First-principles data

## the gas-phase dissociative electron attachment e⁻ + CrF2 → CrF + F⁻
CCSD(T)//ωB97X-D3(BJ) results
remark: not checked against measurements
0 K thermochemical threshold energy: 1.94 eV

## diamond cubic Si (space group Fd-3m, cubic), S_Si-Al_Si complex, charge +1, atom: S with 3 Si at 2.39 Å and 1 Al at 2.49 Å, part of the defect
HSE06 ΔSCF on r2SCAN geometries results
remark: such values missed their lab check, which had only other elements; one k-point can split like atoms by about 0.3 eV; less sure, as charge may have moved towards the hole
ΔE_B(S 2p) relative to S_Si (q = 0): 1.06 eV

## amorphous Ta2O5, one N2 molecule, at one cell's lowest site, centred 3.24 Å from the nearest atom of the undisturbed glass, closest contact N to O 2.96 Å
r2SCAN on r2SCAN+rVV10 geometries results
remark: not checked against measurements; a learned potential made the glass
incorporation energy relative to the isolated gas species (negative if bound): -0.05 eV

## amorphous In-Ga-Zn-O (In:Ga:Zn = 5:1:3), O atom (bonded to 3 In and 1 Zn; 3.02 Å from the defect) at an O vacancy (charge +2; the missing O was bonded to 3 In; nearest metals In at 2.1 Å, In at 2.4 Å, In at 2.5 Å, Ga at 3.1 Å and Zn at 3.5 Å)
DFT-r2SCAN results
remark: not checked against measurements; a learned potential made the glass; without the cell's charged background, about 0.2 eV higher per unit of positive charge; with the core hole its sign may differ
O 1s XPS binding energy shift (initial-state approximation) referenced to the mean of all O sites in the defect-free film: 0.18 eV
initial-state O 1s core-level binding energy shift relative to the same atom in the defect-free structure: 0.16 eV